We ran PBE on a carbon atom occupying a boron lattice site (next to 2 B) in CoNiB₂ [Amm2] (25% C-doped) (remark: doubtful: the average over energy may be far from the value at the Fermi level itself, and can even change the other way) and found that its density of states N(E) averaged over approximately EF ± 0.4 eV is 0.478 states/eV per atom.
We ran r²SCAN+rVV10 on CdI2-type TiTe₂ and found that its density of states N(E) averaged over approximately EF ± 0.2 eV is 0.403 states/eV per atom and its average electron speed at the Fermi level is 4.736 10⁵ m/s.
We ran SevenNet-0 (machine-learned potential) on an oxygen atom occupying a hydrogen lattice site in BaGa₂H₂ [P3̄m1] (substituted fraction x = 1/12) and found that its ΔE_sub is -2.9 eV.
We ran PBE0 on ZrSnGe₂O₈ [P1̄] (remark: doubtful: it includes the strain energy of another functional's geometry) and found that its ΔE_mix vs. P21/c SnGeO₄ and P21/c ZrGeO₄ is -4.481 meV atom⁻¹.